Simulation summary

Task: estimate the HSE06 result for MgPbZn2Te4 [Amm2] (on the lattice of MgCdZn2Te4).
Answer: CBM effective mass 0.20 m_0